First-principles data

solid Hf2(acac)2(OiPr)6, hypothetical molecular crystal built by substitution in the Zr analogue's structure, P-1, 1 f.u. in the primitive cell by r2SCAN+rVV10//rev-vdW-DF2 (remark: the same calculation in rev-vdW-DF2 missed its lab check on differences between like compounds; melting and decomposition are ignored) -> log₁₀(P_sat/Pa) at 25 °C -7.6, log₁₀(P_sat/Pa) at 100 °C -1.6, log₁₀(P_sat/Pa) at 150 °C 1.3, log₁₀(P_sat/Pa) at 200 °C 3.5, T_sub at a vapor pressure of 1 Torr 441 K
solid Fe(C5F5)(C5H5) (C5F5 has SMILES Fc1c(F)c(F)[c-](F)c1F), molecular crystal, space group P21/m, 2 formula units per primitive cell by rev-vdW-DF2 (remark: this method missed its lab check on differences between like compounds; melting and decomposition are ignored; this method overstates metal-organics' vapor pressures, on average over tenfold; this functional's sublimation energies depend on the pseudopotentials) -> log₁₀(P_sat/Pa) at 0 °C 0.0, log₁₀(P_sat/Pa) at 25 °C 1.2, log₁₀(P_sat/Pa) at 50 °C 2.2, log₁₀(P_sat/Pa) at 100 °C 3.8, T_sub at a vapor pressure of 1 Torr 320 K
solid Re(Me)4O, crystal of discrete molecules packed in C2/c, 2 f.u. in the primitive cell by PBE0-D4//rev-vdW-DF2 (remark: the same calculation in rev-vdW-DF2 missed its lab check on differences between like compounds; melting and decomposition are ignored; this method overstates metal-organics' vapor pressures, on average over tenfold) -> log₁₀(P_sat/Pa) at -50 °C -1.8, log₁₀(P_sat/Pa) at 0 °C 1.3, log₁₀(P_sat/Pa) at 25 °C 2.4, log₁₀(P_sat/Pa) at 50 °C 3.3, T_sub at a vapor pressure of 1 Torr 292 K
solid C3H12BN (SMILES [BH3-][NH2+]CCC), crystal of discrete molecules packed in P21/c, 4 f.u. in the primitive cell by rev-vdW-DF2 (remark: this method missed its lab check on differences between like compounds; melting and decomposition are ignored; this functional's sublimation energies depend on the pseudopotentials) -> log₁₀(P_sat/Pa) at 25 °C -2.2, log₁₀(P_sat/Pa) at 75 °C 0.3, log₁₀(P_sat/Pa) at 125 °C 2.0, log₁₀(P_sat/Pa) at 175 °C 3.4, T_sub at a vapor pressure of 1 Torr 401 K
solid Cr(C6H5Cl)(CO)3 (C6H5Cl has SMILES Clc1ccccc1), molecular crystal, space group P212121, 4 formula units per primitive cell by r2SCAN+rVV10//rev-vdW-DF2 (remark: the same calculation in rev-vdW-DF2 missed its lab check on differences between like compounds; melting and decomposition are ignored) -> log₁₀(P_sat/Pa) at 25 °C -3.1, log₁₀(P_sat/Pa) at 50 °C -1.7, log₁₀(P_sat/Pa) at 100 °C 0.7, log₁₀(P_sat/Pa) at 150 °C 2.5, T_sub at a vapor pressure of 1 Torr 412 K